| Formula | Case | Method | Remark | Excess stress per surface in the direction of the 5.08 Å cell edge (positive values tensile) [N/m] | Half the slab's total excess 2D stress perpendicular to the 5.08 Å lattice vector (tensile positive) [N/m] | Absolute off-diagonal in-plane component of the excess stress tensor per face, with one axis along the 5.08 Å cell edge [N/m] |
|---|---|---|---|---|---|---|
| a free-standing (110) film of 8 cation layers cut from cubic (Fm-3m) ZrO2 | with 2 H2O taken up on each face per 36 Å² cell | r2SCAN+rVV10 | not checked against measurements; the film left that phase as it relaxed, and what it became depends on the search | -2.40 | -3.91 | 0.04 |